Computed values

NaCu$_{3}$F$_{7}$ (sodium copper fluoride) in C2/c; r2SCAN+U; average Bader charge of Na: 0.92 e; average Bader charge of Cu: 1.43 e; average Bader charge of F: -0.75 e
Zr2Ir2SbAs in Pm; r²SCAN; average Bader charge of Zr: 1.73 e; average Bader charge of Ir: -1.50 e; average Bader charge of Sb: -0.02 e; average Bader charge of As: -0.44 e